formula  system  functional  remark  result
cleavage of hydrogen from surface-bound CHNH2, with CHNH and H both staying adsorbed, on NbSi2(10-12) terminated by silicon  -  optB88-vdW//rev-vdW-DF2  not checked against measurements; the surface itself rearranges  reaction energy at infinite separation of the adsorbed species -0.33 eV
adsorbed NH + adsorbed O → adsorbed OH + adsorbed N over Rh(111)  -  r2SCAN+rVV10//rev-vdW-DF2  not checked against measurements; the slab's lower magnetic state isn't used  reaction energy at infinite separation of the adsorbed species 0.28 eV
Si(001)-(2×1) with spectator H adatoms and a single C atom buried directly below the reaction site  reaction Cl* + H* → HCl(g) (recombinative desorption) at the two atoms of one dimer (Si-Cl and Si-H), 2.36 nm² cell  HSE06-D3(BJ)//r2SCAN+rVV10 with a CCSD(T) cluster correction  not checked against measurements  reaction energy to the separated products 3.14 eV; pre-desorption reaction energy (to adsorbed products) 2.96 eV; product desorption energy 0.18 eV
clean Cu(111)  reaction Hf(NEtMe)4 → C12H31HfN4* + H* (by C-H scission; Hf(NEtMe)4 = tetrakis(ethylmethylamido)hafnium) at a full inhibitor layer of 3-hexyne (bound by hexyne → C6H9* + ½ H2; 2.7 per nm²), less one molecule per cell,, 1.48 nm² cell  optB88-vdW//r2SCAN+rVV10  not checked against measurements; a product has no bond to the surface, and might desorb; the inhibitors move aside, over an unknown barrier  reaction energy before product desorption, relative to the separated reactants -0.09 eV
amorphous Si3N4 terminated with 4.3 F atoms and 4.3 NH groups per nm²  etch step (*N)2SiF2 + HCl(g) → (*N)SiClF2 + *NH (HCl breaking the Si-N back bond; once the site has reacted with 1 HF), at the Si that starts bonded to F at 1.58, F at 1.58, N at 1.72 and N at 1.74 Å, whose 1.72 Å bond breaks, 1.16 nm² cell  HSE06-D3(BJ)//r2SCAN+rVV10  not checked against measurements; its edge-sharing tetrahedra may be unusually reactive; one patch of a glass that a learned potential made; one site of one small amorphous model; the surface is metastable, as it has a lower form  E(product) − E(separated reactants) -0.27 eV
clean Pt(111)  reaction Mo(PhEt)2 → C16H19Mo* + H* (by C-H scission; Mo(PhEt)2 = bis(ethylbenzene)molybdenum), 1.07 nm² cell  optB88-vdW//r2SCAN+rVV10  not checked against measurements; a structure isn't fully relaxed; its electronic state is in doubt  energy of the adsorbed products relative to the separated reactants, with surface annealing -2.85 eV
Al(CH3)3(ads) → Al(CH3)2(ads) + CH3(ads) on mixed-terminated (Al/Ni) NiAl(110)  -  rev-vdW-DF2  this method puts whole depositions too far uphill  reaction energy at infinite separation of the adsorbed species -0.11 eV
MoN(CO)2* dissociation to Mo(CO)2* and N* on β-Mo2N(001) (Mo/N termination)  -  RPBE//rev-vdW-DF2  this method puts whole depositions too far uphill; the surface itself rearranges  reaction energy at infinite separation of the adsorbed species -0.38 eV
CH2N(ads) → HCN(ads) + H(ads) on tetragonal MoSi2(110) (Mo/Si termination)  -  r2SCAN+rVV10//rev-vdW-DF2  not checked against measurements  reaction energy at infinite separation of the adsorbed species 0.33 eV
Mo(110) whose terrace holds 0.9 Br atoms per nm²  etch step *Mo + *Br → MoBr(g) (the Mo is an adatom, and takes Br from the terrace), 1.12 nm² cell  r2SCAN+rVV10  not checked against measurements  energy change of the surface reaction up to the adsorbed products, without desorption 0.44 eV
methylated a-SiO2 representing SiOCH, with surface densities of 2.8 nm⁻² for Si-CH3 and 1.4 nm⁻² for OH  reaction O-[C4H12NSi]* + Ta(NMe2)5 → O-Ta(NMe2)4* + [C4H12NSi]NMe2 (Ta(NMe2)5 = pentakis(dimethylamido)tantalum) at a full inhibitor layer of bis(dimethylamino)dimethylsilane (bound by SiMe2(NMe2)2 + H* → SiC4H12N* + C2H7N; 0.7 per nm²), 1.45 nm² cell  r2SCAN+rVV10  not checked against measurements; one patch of a glass that a learned potential made; the slab may have a lower form  reaction energy before product desorption, relative to the separated reactants -0.47 eV; reaction energy from the separated reactants to the separated products -0.31 eV
CH3OH(ads) → CH3(ads) + OH(ads) on mixed-terminated (Al/Co) CoAl(110)  -  optB88-vdW//rev-vdW-DF2  not checked against measurements  reaction energy at infinite separation of the adsorbed species -1.18 eV
reaction HI* → H* + I* on N-terminated ε-TaN(10-11)  -  r2SCAN+rVV10//rev-vdW-DF2  not checked against measurements  reaction energy at infinite separation of the adsorbed species -2.71 eV
Mo(C6H6)2-treated amorphous Al2O3 (7.2 OH/nm², Mo(C6H6) adsorbed, C6H6 released)  reaction Mo(C6H6)* + H2 → MoH(C6H6·H)*, 1.11 nm² cell  optB88-vdW//r2SCAN+rVV10  not checked against measurements; one patch of a glass that a learned potential made; the precursor's own reaction is doubtful; the slab has a lower form  reaction energy before product desorption, relative to the separated reactants 0.12 eV
amorphous HfO2 film surface with an areal OH density of 6.7/nm²  reaction [C2H5S]* + HfCl4 → Cl* + [C2H5S]HfCl3 at a full inhibitor layer of ethanethiol (bound by EtSH + OH* → C2H5S* + H2O; 3.3 per nm²), less one molecule per cell,, 1.19 nm² cell  optB88-vdW//r2SCAN+rVV10  not checked against measurements; one patch of a glass that a learned potential made  reaction energy from the separated reactants to the separated products 0.17 eV
dissociation of adsorbed CH2CHC into adsorbed CHCHC and H on Ni(111)  -  RPBE//rev-vdW-DF2  not checked against measurements  reaction energy at infinite separation of the adsorbed species 0.12 eV
reaction CN* → C* + N* on N/Ti-terminated TiN(100)  -  RPBE//rev-vdW-DF2  not checked against measurements  reaction energy at infinite separation of the adsorbed species 3.04 eV
amorphous WO3 with 4.1 OH per nm² (a model of tungsten's native oxide)  reaction [C2H3O2]* + HfCl4 → Cl* + [C2H3O2]HfCl3 at a full inhibitor layer of acetic acid (bound by AcOH + OH* → C2H3O2* + H2O; 3.4 per nm²), 1.46 nm² cell  ωB97M-V//r2SCAN+rVV10  not checked against measurements; one patch of a glass that a learned potential made  reaction energy before product desorption, relative to the separated reactants -0.98 eV; reaction energy from the separated reactants to the separated products -0.07 eV
(2×1)-reconstructed Si(100) carrying one F on every dimer atom  etch step (*Ge)2SiF2 → the surface without it + SiF2(g) (SiF2 leaving; once the site has reacted with 1 F2; Ge in place of three of the site's Si neighbours), 1.18 nm² cell  rev-vdW-DF2//r2SCAN+rVV10  not checked against measurements  energy change of the surface reaction up to the adsorbed products, without desorption 1.88 eV
*Si3H8 → *SiH3SiH2 + *SiH3 on NiSi(111) (Ni/Si-terminated, Si precoverage 2.6 nm⁻²)  1.16 nm² cell  rev-vdW-DF2  not checked against measurements  reaction energy at infinite separation of the adsorbed species -0.99 eV
step with initial state cyclo[C(C(CH3)2)CHCHC(CH3)CHCH]* and final state cyclo[C(C(CH2)(CH3))CHCHC(CH3)CHCH]* + H* on Ru (10-11)  -  optB88-vdW//rev-vdW-DF2  not checked against measurements  reaction energy at infinite separation of the adsorbed species -0.52 eV
clean Si(001)-2×1  reaction BH3(g) → BH2* + H* (dissociative adsorption; BH2 goes to the Ge atom and H to the Si atom) at the two atoms of one dimer (bare Si and bare Ge), 2.36 nm² cell  rev-vdW-DF2//r2SCAN+rVV10  not checked against measurements; other bonds change too  energy of the product relative to the separated reactants -1.72 eV
W(110) whose terrace holds 0.9 F atoms per nm²  etch step *WF + *F → WF2(g) (the W is an adatom, and takes F from the terrace), 1.13 nm² cell  rev-vdW-DF2//r2SCAN+rVV10  not checked against measurements  energy change of the surface reaction up to the adsorbed products, without desorption -0.23 eV
the reaction Al(C2H5)2(CH3)* → Al(C2H5)2* + CH3* on Al-terminated Al3Ta(110)  -  rev-vdW-DF2  this method puts whole depositions too far uphill  reaction energy at infinite separation of the adsorbed species 0.19 eV
CH3CHCH(ads) → CH2CHCH(ads) + H(ads) on Ni-terminated δ-Ni2Si(100) (axes b < a < c)  -  optB88-vdW//rev-vdW-DF2  not checked against measurements  reaction energy at infinite separation of the adsorbed species 0.46 eV
CH2* → CH* + H* on Hf/N-terminated HfN(100)  -  rev-vdW-DF2  not checked against measurements; the program warned about an electronic state  reaction energy at infinite separation of the adsorbed species 0.66 eV
cleavage of hydrogen from surface-bound AlH(CH3)2Cl, with Al(CH3)2Cl and H both staying adsorbed, on RuAl(100) terminated by aluminum  -  r2SCAN+rVV10//rev-vdW-DF2  this method puts whole depositions too far uphill  reaction energy at infinite separation of the adsorbed species 0.45 eV
the reaction Al(N(CH3)2)(acac)* → Al(acac)* + N(CH3)2* on Al/Rh-terminated RhAl(110)  acac: acetylacetonate  r2SCAN+rVV10//rev-vdW-DF2  this method puts whole depositions too far uphill  reaction energy at infinite separation of the adsorbed species 0.49 eV
elementary step SiClCH3* + * → CH3* + SiCl* on Si-terminated TaSi2(10-12)  -  rev-vdW-DF2  not checked against measurements  reaction energy at infinite separation of the adsorbed species -0.35 eV
Cu2O(100) with 5.6 bridging OH/nm² (model of native copper oxide)  reaction HfCp2Cl2 → Hf(C5H5)2Cl* + Cl* (HfCp2Cl2 = dichlorobis(cyclopentadienyl)hafnium), 1.43 nm² cell  optB88-vdW//r2SCAN+rVV10  not checked against measurements  energy of the adsorbed products relative to the separated reactants, with surface annealing -1.18 eV
pristine rutile TiO2(110)  etch step *OH + *OH → *O + H2O(g) (H2O forming from OH and a neighbouring OH; once the site has reacted with 2 HF), 1.15 nm² cell  ωB97M-V//r2SCAN+rVV10  not checked against measurements; sensitive to the slab's thickness; the initial surface may have a lower form  reaction energy to the separated products 2.27 eV; energy change of the surface reaction up to the adsorbed products, without desorption 0.58 eV
elementary step C2H2_ad → 2 CH_ad on Si-terminated NiSi2(111)  -  optB88-vdW//rev-vdW-DF2  not checked against measurements  reaction energy at infinite separation of the adsorbed species 1.03 eV